[GGA-PBEsol] CaBi2O6 (space group P-31m), +1% biaxial strain in the (0001) plane: lowest optical phonon frequency at Γ (imaginary shown as negative) = 72.43 1/cm
[PET-OMat-S (machine-learned potential)] orthorhombic Ta3NbW2Cu2 (space group Pmm2, No. 25): volume = 16 Å^3/atom